Calculations on Ba3SnO5 (I4/mcm) with r2SCAN yield an incompressibility of 68 GPa.
With HSE06, we obtain for Y₁₁MoF₃₆ (P1) a calculated bandgap energy of 4.0 eV.
With r2SCAN+rVV10, we obtain for the (201) surface of Cs₂WO₄ (Pnma) a specific surface energy of 0.4 J/m^2.
Calculations on HoGa (Cmcm) with r2SCAN (remark: 4f moments left out) yield a highest magnetic moment on any atom of 0.08 Bohr magnetons, a μ0M of 0.06 T, an abs((N_↑ − N_↓)/(N_↑ + N_↓)) at EF of 37 % and an E(lowest non-FM order) − E(FM) of 8 meV per magnetic atom. As measured, it has an ordered moment of 8.8 μB (CrB type, for Ho, 3 K, neutron powder diffraction).
Calculations on AsO₂ (Pnma) with evGW0 yield a calculated bandgap energy of 7.1 eV.
Calculations on the (101̄4) surface of dolomite-type SrSn(BO₃)₂ with r2SCAN yield an adsorption energy of intact H₂ (r²SCAN) of -0.10 eV.
With r2SCAN+rVV10, we obtain for Sr₂Zn₃Ge (Pmm2) a particle elongation (Gibbs–Wulff construction) of 1.04, an equilibrium crystal shape (ECS) flatness of 1.09, a Wulff-averaged surface energy of 0.876 J/m^2, a 5 nm particle formation energy of -0.234 eV per atom and an ECS sphericity of 0.93.
Calculations on the (111) surface of TiTaSi (Fmmm) with RPBE yield an adsorption energy of intact H₂O (RPBE) of -0.75 eV.
Calculations on ZrGe₂O₆ (P4₂/mnm) with HSE06 yield a calculated smallest direct band-gap energy Eg,dir of 4.45 eV.
Calculations on CaLa₂SnO₆ (R3̄) with r2SCAN+U, scaled to measurement yield a Mn²⁺ luminescence energy from r2SCAN+U of 1.95 eV.
Calculations on a cobalt interstitial (Coᵢ) in Ba₂SrB₁₈ (P4/mmm) with r2SCAN yield an E_bind (single Co interstitial) of -3.27 eV, a relaxation volume Ω_rel of an interstitial cobalt atom of 6.2 Å³ and a change in total magnetic moment of the cell on adding one Co atom of 1.99 Bohr magnetons.
With r2SCAN+rVV10, we obtain for SnIrSe (P2₁/c) a mass per unit volume of 10.69 g/cc, an energy above the lowest-energy combination of other phases of 1 meV atom⁻¹ and an E_coh per atom of 5.01 eV per atom.
With r2SCAN, we obtain for the (331) surface of Zr₄Pt₂C (Fd3̄m) a specific surface energy of 2.2 J/m^2.
With r2SCAN+U, we obtain for RaNiO₃ (P6₃/mmc) a mass per unit volume of 7.90 g/cc and an energy above the lowest-energy combination of other phases of -83 meV atom⁻¹.
With r2SCAN, we obtain for the (0001) surface of Ni₃Sn (P6₃/mmc) (no spin) a specific surface energy of 1.6 J/m^2.
With r2SCAN, we obtain for CaFe4B4 (P42/n) a G of 126 GPa and a modulus of elasticity of 298 GPa.
With r2SCAN, we obtain for the (102) surface of ScMnPt₂ (Pmmm) a work function Φ of 4.1 eV.
Calculations on the (113̄) surface of Na₂Zn₂S₃ (P2₁/c) with r2SCAN+rVV10 yield a specific surface energy of 0.5 J/m^2.
Calculations on Fe₃₁Si (Fm3̄m) with r2SCAN yield a volume per atom of 12 Å³ per atom.
Calculations on FeO (C2/m) with HSE06 yield a formation energy of -1.5 eV per atom. In the lab, FeO (wüstite, Fm-3m) shows a formation enthalpy of -272 kJ/mol (298.15 K, actual composition about Fe0.95O).
With r2SCAN+rVV10, we obtain for the (011) surface of Na₂MgBr₂Cl₂ (Pbam) a specific surface energy of 0.3 J/m^2.
Calculations on the (100) surface of Bi₂Se₂S (Pnma) with band alignment in G0W0 (on r2SCAN's bands) yield an ionisation energy of the most stable surface (G₀W₀) of 6.07 eV and a G0W0 electron affinity of 4.51 eV.
Calculations on the (112) surface of NbZn₂Al (P4/mmm) with r2SCAN yield a specific surface energy of 2.0 J/m^2.
With r2SCAN, we obtain for the (331) surface of full-Heusler ScPt₂Sn a work function Φ of 4.3 eV.